Simulation summary

At the r2SCAN+rVV10 level, AlAu7AgCu2O2 (R3m) shows a spin polarisation of the current, negative for the minority spin of 0.0 %, a root-mean-square Fermi velocity of 10.60 10⁵ m/s, a lowest plasma frequency of any direction of 0.70 eV, a resistivity times mean free path of 13.2 10⁻¹⁶ Ω m², a resistivity times mean free path, along the best axis of 8.9 10⁻¹⁶ Ω m² and a resistivity times mean free path, along the worst axis of 809.1 10⁻¹⁶ Ω m². According to r2SCAN+rVV10, TlNbOCl4 (C2) has a density-of-states mass of the electrons of 3.67 mₑ, an electron mass in the lightest direction of 0.64 mₑ, an electrons' distance to the next band at their edge of 2.33 eV, a density-of-states mass of the holes of 1.04 mₑ, a hole mass in the lightest direction of 0.39 mₑ and a hole mass in the heaviest direction of 2.41 mₑ.